Calculated properties

Crystal  Space group  System  Method  Remark  Result
bare Ge(100), with buckled dimers (p(2×2))  -  one impact of a neutral 50 eV Ar atom, incident along the normal, on a line that passes 0.78 Å from Ge 3.0 Å below the top and 1.28 Å from Ge 4.4 Å below the top, slab at 0 K, depths below the host's highest atom, negative above it  r²SCAN molecular dynamics  one trajectory, not a mean  kinetic energy of the projectile at t = 26.7 fs 32.59 eV; kinetic energy of the projectile at t = 30 fs 20.41 eV; kinetic energy of the projectile at t = 89.8 fs 3.08 eV; kinetic energy of the projectile at t = 218.1 fs 0.56 eV; kinetic energy of the projectile at t = 419.1 fs 0.84 eV; kinetic energy of the projectile at t = 608.1 fs 0.88 eV
amorphous form of Ga2O3  -  Ga atom (bonded to 5 O; to 4 O without the defect; 3.98 Å from the defect) at interstitial H (charge -1; as H on metal; nearest metals Ga at 1.6 Å, Ga at 1.8 Å, Ga at 2.8 Å, Ga at 2.8 Å and Ga at 3.0 Å)  LAK on r²SCAN geometries  such values missed their lab check; a learned potential made the glass; usually not the lowest form at this charge; includes a lasting rearrangement of the glass  C_Q(⁷¹Ga) -15.9 MHz
α-cristobalite SiO2(101) with 4.9 single silanols per nm²  -  band of the bend of OH bonded to Si (the higher in wavenumber of 2 such; one mode per cell) at the reacting site after the step O-Ru(C5H5)* + H2O + H2O → O-Ru(OH)* + CpH + H2O (earlier: RuCp2 binds at O-H and loses Cp as CpH), 1.6 nm² cell  rev-vdW-DF2  not checked against measurements; the product may have lower forms  integrated IR absorption intensity per cell, polarised along the surface normal 16 km/mol
hydroxylated (001) surface of monoclinic HfO2 with 7.6 bridging OH groups per nm²  -  surface Hf atom (bonded to 6 O, and to F of the adsorbate; 1.1 Å below the adsorbate-free surface's top heavy atom) beside intact adsorbed XeF2, adsorbed at an areal density of 0.95/nm²  HSE06 ΔSCF on r²SCAN+rVV10 geometries  its lab check passed, but had no case like this; its calibration, in a metal, may not carry over; at best metastable, as a reacted form is lower; less sure for a transition metal in a compound  binding energy Eb of the hafnium 4f7/2 level with respect to the vacuum level of the surface without adsorbates (calibrated to one measured line) 21.44 eV
beta-Si3N4  P63/m  Re on Si's site, charge 0, spin 1/2, about Cs symmetry, nucleus: Re with 5 N at 1.89 to 2.58 Å, part of the defect and with the most spin  HSE  -  Voronoi spin population of the atom 0.710 electrons; s-orbital spin population in the atom's PAW sphere 0.007 electrons; local p-channel spin population (PAW-sphere projection) 0.004 electrons; integrated d spin density inside the atomic PAW sphere 0.712 electrons
ligand-exchange pathway from ReCl5 + AlI3 to ReCl4I + AlClI2 in the gas phase  -  -  ωB97M-V//ωB97X-D3(BJ)  not checked against measurements; strong spin-orbit coupling is left out  ΔH of reaction at 298 K -23.3 kJ mol⁻¹; free enthalpy of reaction ΔrG at 100 °C and 1 bar -30.4 kJ mol⁻¹; free enthalpy of reaction ΔrG at 200 °C and 1 bar -32.3 kJ mol⁻¹; free enthalpy of reaction ΔrG at 300 °C and 1 bar -34.2 kJ mol⁻¹; free enthalpy of reaction ΔrG at 400 °C and 1 bar -36.1 kJ mol⁻¹
gaseous SnMe3(OPh)  -  name: trimethyl(phenoxo)tin  binary-encounter-Bethe (BEB) theory on G0W0 levels//ωB97X-D3(BJ)  not checked against measurements  electron-impact TICS at 50 eV 28.4 Å²; electron-impact TICS at 70 eV 29.7 Å²; electron-impact TICS at 100 eV 28.7 Å²; electron-impact TICS at 200 eV 22.5 Å²; electron-impact TICS at 500 eV 13.0 Å²; electron-impact TICS at 1000 eV 7.87 Å²
single Rh_Ir defect on a site 4.6 Å under the stepped (211) surface of Ir  -  -  rev-vdW-DF2  this method missed its lab check on pure metals  substitution energy E_sub (Rh on the Ir site, elemental solid reference states) -0.07 eV
the reaction AlH3(N(CH3)3)* → AlH3* + N(CH3)3* on Mo(110) precovered with 5.3 Br per nm²  -  1.12 nm² cell  r²SCAN+rVV10//rev-vdW-DF2  the same calculation in rev-vdW-DF2 missed its lab check on clean surfaces' barriers; the layer rearranges into a higher form than its reference, and a lower one may exist; it may split as it lands; only an estimate, as no saddle converged  Ea from the adsorbed reactant 1.97 eV
monoclinic ZrO2  P21/c  Se on O's site, on the O site with 4 Zr neighbours at a mean 2.21 Å, net spin 1 μB at charge +5 and 0 μB at charge +4  r²SCAN  it has rearranged away from the named sites; one charge is never the lowest (negative U); an unsure charge correction; one charge would lose its carrier to a band; the host also self-traps holes; such barriers missed their lab check, and real ones can be far lower  classical barrier for hole capture at charge state +4 (configuration-coordinate diagram) 0.37 eV
clean CoO(100)  -  reaction Co(CF3COO)2* + 2 H* (on O) → Co vacancy holding 2 H + Co(CF3COO)2(g) at a top Co atom (originally bonded to 5 O), 1.42 nm² surface cell  r²SCAN+rVV10  not checked against measurements; a structure isn't fully relaxed; includes a rearrangement of the surface  energy to desorb the etch product 3.88 eV
HfSiO4  I4_1/amd  Ti interstitial defect, in the lowest-energy configuration along its migration path  HSE  depends on the cell's size; a rival form or path lies close; not checked against measurements  minimum principal component of the elastic dipole tensor, charge state +4, Fermi level at the valence band maximum (positive for expansion) 15.9 eV; median eigenvalue of Pij for q = +4 and EF = Ev (positive = lattice expansion) 23.9 eV; P1 in the +4 charge state for EF = Ev (elastic dipole principal values ordered P1 ≥ P2 ≥ P3, positive for dilatation of the crystal) 28.2 eV
single Cd atom on free-standing monolayer 1H-MoTe2 with a single Mo vacancy  -  -  RPBE on r²SCAN+rVV10 geometries  the same calculation in r2SCAN+rVV10 missed its lab check  Eb at the lowest-energy site, relative to the free atom (positive = bound) 0.47 eV; ΔETS for atom permeation, referenced to the gas-phase atom 0.52 eV; most favourable site energy, adatom on the perfect sheet taken as zero -0.61 eV; energy difference between the penetration transition state and an adatom on the pristine sheet, positive if the transition state is higher 0.37 eV
bare Pt(111)  -  surface Pt atom (bonded to 9 Pt, and to Cl of the adsorbate; level with the adsorbate-free surface's top heavy atom; one of 3 alike) beside reacted Si2Cl6 (split into Cl3Si (on Pt), Cl2Si (on Pt) and Cl (on Pt)), coverage 0.94 per nm²  r²SCAN on r²SCAN+rVV10 geometries  other products may be lower  initial-state Bader charge of Pt (no core hole) 0.06 e; Pt Bader charge (core-hole state, incl. hole charge) 0.10 e; spread of initial-state Pt 4f7/2 binding-energy shifts over like sites (maximum minus minimum) 0.11 eV
Si3Ge (P-4m2) with Bi on 1.04% of the Si sites (3.8×10²⁰ cm⁻³)  -  ordered alloy, periodic array of neutral dopants, site beside 2 Si and 2 Ge, at the undoped r2SCAN lattice, site symmetry mm2, no spin-orbit coupling  LAK on r²SCAN geometries  not checked against measurements; another form is close in energy, and other methods may prefer it; the sampled k-points may miss some valleys  Fermi level position above the CBM 0.246 eV
pre-reaction complex of the gas-phase protolysis InF3 + HBr → InBrF2 + HF  -  singlet state  PBE0-D3(BJ)//ωB97X-D3(BJ)  not checked against measurements  enthalpy relative to the separated reactants at 298 K -48.8 kJ mol⁻¹
RuAl (CsCl structure) Σ3 (111)[1-10] STGB containing Ag substituted for Ru  -  number of solute atoms per unit GB area = 1.62 nm⁻²  PBEsol + Landauer transport  the same calculation in r2SCAN missed its lab check on pure metals' clean boundaries; the solute hardly binds there; the solute's site lies off the boundary plane; may not be converged  change in specific resistance relative to the clean grain boundary -0.020 fΩ m²; area-specific resistance 1.47 fΩ m²; ⟨R⟩, average electron reflection probability 67.1 %; area-normalized Landauer conductance 0.4554 ×10¹⁵ S/m²
O vacancy in the vicinity of the a-SiO2/a-Al2O3 interface  -  2.6 Å from interface 1 on the amorphous Al2O3 side  TASK  one site in one model; a metastable level in HSE06; includes a wider rearrangement of the stack; a lower structure may be missing; the same calculation in HSE06 missed its lab check  trap energy ET − EV for the +2/+1 transition, with respect to the a-Al2O3 valence band 3.58 eV
reaction Hf(MeCp)2* + H* → Hf(MeCp)* + MeCpH* on Hf/N-terminated HfN(100)  -  MeCpH: 1-methylcyclopentadiene  harmonic transition-state theory on RPBE//rev-vdW-DF2  only an estimate, as no saddle converged  log10 of the forward rate coefficient in s⁻¹ per surface site at 200 °C, for unit coverages of the reactants -1.7; log10 of the forward rate coefficient in s⁻¹ per surface site at 300 °C, for unit coverages of the reactants 0.9; log10 of the forward rate coefficient in s⁻¹ per surface site at 400 °C, for unit coverages of the reactants 2.7; base-10 logarithm of the per-site reverse rate constant in s⁻¹ at 300 °C and unit coverages 6.3
Si(111) with a full layer of H, one on each top Si atom  -  etch step (*Si)GeBr3 + H(g) → *Si• + GeHBr3(g) (H• breaking the last Ge-Si back bond, from the Ge side), 1.15 nm² surface cell  r²SCAN+rVV10  this method missed its lab check on barriers; its electronic state is in doubt; semilocal DFT tends to lower or remove radicals' barriers  backward barrier from the adsorbed product state 1.04 eV
aqueous scission of the silicon–oxygen bond in Si(OH)2F-OSi(OH)3 (a molecular model for SiO2) by H3PO4 in the presence of H3O⁺  -  1 M pre-complexed etchant, +3 explicit H2O, associative route  ωB97M-V/SMD//B3LYP-D4  this method missed its lab check; the change with temperature is unreliable  Gibbs energy of activation at 80 °C taken as the largest increase from the reactants or any preceding minimum 77.3 kJ mol⁻¹; log10 of the Eyring rate constant per bond (s⁻¹) at 80 °C and 1 M preassociated etchant 1.4; Gibbs energy of activation at 160 °C taken as the largest increase from the reactants or any preceding minimum 97.3 kJ mol⁻¹; log10 of the Eyring rate constant per bond (s⁻¹) at 160 °C and 1 M preassociated etchant 1.2
uncovered (110) face of tantalum  -  band of the C-C stretch of CH bonded to two C and Ru (the lower in wavenumber of 2 such; one mode per cell) at the reacting site after the step RuCp2 → Ru(C5H5)* + C5H5*, cell area 1.2 nm²  GGA-PBEsol  not checked against measurements; the product may have lower forms  integrated IR absorption intensity per cell, polarised along the surface normal 1.4 km/mol
hydroxylated (0001) surface of α-Al2O3 at a bridging OH coverage of 15.3 nm⁻²  -  band of the O-H stretch of weakly hydrogen-bonded OH bonded to two Al (2 modes per cell) at the reacting site after the step O-H* + HfCl4 → O-HfCl3* + HCl, cell area 1.4 nm²  GGA-PBEsol  not checked against measurements; the product may have lower forms; rough, from few k-points  total in-plane IR intensity per cell (both components added) 310 km/mol
the reaction TaF5* → TaF4* + F* on Si-terminated TaSi2(10-12) precovered with 6.5 CH3 per nm²  -  1.53 nm² cell  rev-vdW-DF2  the surface itself rearranges; the layer rearranges into a higher form than its reference, and a lower one may exist; getting through the layer probably has a higher barrier  tantalum-fluorine distance in the activated complex (bond being broken) 2.86 angstrom; modulus of the imaginary harmonic frequency of the transition structure on a rigid slab 6 cm⁻¹; net atomic Bader charges summed over the adsorbate in the transition state -1.22 e; ZPE correction to the forward barrier 0.00 eV